crystal; space group; case; functional; remark; O 1s XPS chemical shift vs. the equivalent site in the defect-free crystal [eV]; O 1s core-level binding energy shift relative to the average over O sites in the perfect crystal [eV]
indium gallium zinc oxide InGaZnO4; P2/m, monoclinic; vacancy–tin complex (V_Ga–Sn_Ga), Ga and Zn ordered in rows, charge -2, atom: O with 2 Zn at 1.91 Å and 1 Sn at 1.98 Å, 2.0 Å from the defect; HSE06 ΔSCF on r2SCAN geometries; such values missed their lab check; -1.16; -1.10